Computed values

According to r²SCAN, rhombohedral AuSb8Te [R-3m, rhombohedral] has a magnetization M of 0.0 μB per atom. At the r²SCAN+rVV10 level, RbTl2In2Br5 [P2] shows a magnetization M of 0.0 μB per atom. According to r²SCAN, Rb2Zn2AsP [P-6m2] has a magnetization M of 0.0 μB per atom. According to r²SCAN, tetragonal BaHoCu2O5 [P4/mmm, tetragonal] (remark: 4f moments left out) has a magnetization M of 0.0 μB per atom.